DFT results

Q: What does PBE give for GeSiO4 in P21, no. 4?
A: The calculated band gap is 4.15 eV.

Task: estimate the LDA result for rock salt InN.
Answer: calculated band gap 0.25 eV
In experiments on InN (phase not stated), the band gap is 0.7 eV (298 K, low doping, approximate).